Task: estimate the PBEsol+DMFT at 600 K with a fixed double counting result for Ni₂Pd₂Au (space group P4/mmm).
Answer: magnetic-ion share of the DMFT DOS at the gap edge where that share is smaller (0 if gapless or if a wide band sets the gap) 0.00 %

Q: What does r2SCAN+rVV10 give for Zn₃TeSe₂O₄ (space group P2₁)?
A: The volume is 17.0 Å³ per atom.

Q: What does rev-vdW-DF2 give for Si₅C₂F₁₂ (space group P4̄3m)?
A: The lattice energy (E_latt) is 98.1 kJ/mol.

Task: estimate the r2SCAN0 result for Li₂BeCl₄ (space group R3̄).
Answer: net magnetic moment μ 0.00 μB per atom

Q: What does r2SCAN give for Mo₇B₂ (space group Pmmn)?
A: The ΔEf is -0.23 eV per atom.

Task: estimate the r2SCAN+rVV10 result for CdTe₂ (space group Pa3̄).
Answer: crystal density 6.62 g/cc, formation energy with respect to competing phases 39 meV per atom and cohesive energy Ec 2.42 eV per atom

Q: What does HSE06 give for MgNi₄CrO₇ (space group C2/m)?
A: The calculated band-gap energy is 1.93 eV.

Q: What does HSE06 give for MgBeSi₂N₄ (space group I4̄)?
A: The calculated min. direct gap is 4.82 eV.

Q: What does r2SCAN+U give for Y₃MnO₆ (space group P2₁/c)?
A: The volume is 13.6 Å³ per atom.

Task: estimate the PBEsol result for CaMgCoNi3 (space group R3m) (remark: the magnetic order is undecided).
Answer: net magnetic moment μ 0.40 μB per atom

Q: What does r2SCAN+rVV10 give for GaSnO2 (space group Immm)?
A: The net magnetic moment μ is 0.00 μB per atom.

Task: estimate the r2SCAN result for Ba₂Sc₂Se₅ (space group P3̄m1).
Answer: crystal density 4.72 g/cc, formation energy with respect to competing phases 191 meV per atom and cohesive energy Ec 4.75 eV per atom

Task: estimate the diffusion Monte Carlo on cohesion (with LDA's fixed nodes) result for BaBe₂N₂ (space group I4/mcm).
Answer: E_coh (DMC) 4.81 eV per atom

Q: What does r2SCAN+DMFT at 600 K with a fixed double counting, paramagnetic give for VS2 (space group I-4m2) (double counting: fixed, bands: r2scan, kelvin: 600)?
A: The charge gap of the paramagnetic DMFT solution is 0.0 eV, the largest screened local moment along one axis from paramagnetic DMFT is 0.47 μB and the maximum instantaneous local moment along a single axis (DMFT) is 1.81 μB.

Task: estimate the r2SCAN+U result for iron(III) fluoride (space group P6₃22).
Answer: net magnetic moment μ 0.00 μB per atom

Task: estimate the r2SCAN result for LaSc₃Si₃ (space group Cc).
Answer: crystal density 4.01 g/cc, formation energy with respect to competing phases 30 meV per atom, cohesive energy Ec 5.09 eV per atom and density of states at the Fermi energy 0.76 per eV per atom

Q: What does r2SCAN+D4 give for bismuth zinc titanate (space group Cm)?
A: The shear modulus is 37 GPa and the elastic modulus is 97 GPa.

Task: estimate the r2SCAN+U+rVV10 result for AgFeSeO₄ (space group Imma).
Answer: ΔEf -0.84 eV per atom

Task: estimate the r2SCAN+rVV10 result for MgAlAsTe (space group R3m).
Answer: calculated band-gap energy 1.49 eV

Q: What does r2SCAN give for Mn₅Be₃Si₇ (space group Fmm2)?
A: The ΔEf is -0.23 eV per atom.

Q: What does r2SCAN give for the BeInAl₂SiN₅(301) surface (space group P2₁)?
A: The E_surf is 1.96 J m-2.

Q: What does r2SCAN give for Fe₄Al₂GeSi (space group P4/mmm)?
A: The shear modulus is 132 GPa and the elastic modulus is 331 GPa.

Q: What does r2SCAN give for the Tl₂Ni₂O₇(211) surface (space group Fd3̄m) (NSP calculation)?
A: The E_vac − E_VBM is 6.28 eV.

Task: estimate the r2SCAN result for ReCoCu₂AuGe (space group Cm).
Answer: ΔEf 0.03 eV per atom

Q: What does r2SCAN+U give for Cu₂ZnMn(AsO₄)₂ (space group C2/m)?
A: The calculated band-gap energy is 0.88 eV.

Q: What does r2SCAN+rVV10 give for SrTiNb2N5 (space group Cmcm)?
A: The crystal density is 6.12 g/cc, the formation energy with respect to competing phases is -5 meV per atom, the cohesive energy Ec is 6.36 eV per atom and the density of states at the Fermi energy is 0.25 per eV per atom.

Task: estimate the r2SCAN result for FeCo₄Pt (space group P6̄).
Answer: volume 11.8 Å³ per atom

Task: estimate the r2SCAN result for Tl₂InTaS₅ (space group P1̄).
Answer: volume 29.9 Å³ per atom

Q: What does r2SCAN give for Y₃RuO₇ (space group C222₁)?
A: The shear modulus is 83 GPa and the elastic modulus is 211 GPa.

Task: estimate the r2SCAN with spin-orbit coupling, self-consistent result for Lu₂Fe₉Ga (space group P6̄m2).
Answer: K (self-consistent r2SCAN+SOC) -1.78 MJ/m³ and MAE per magnetic atom (r2SCAN, self-consistent) -0.217 meV

Task: estimate the r2SCAN result for ScGe₃N₅ (space group I4/m).
Answer: crystal density 4.57 g/cc, formation energy with respect to competing phases 72 meV per atom and cohesive energy Ec 4.94 eV per atom

Task: estimate the r2SCAN result for MnAlF₇ (space group Imma).
Answer: shear modulus 35 GPa and elastic modulus 84 GPa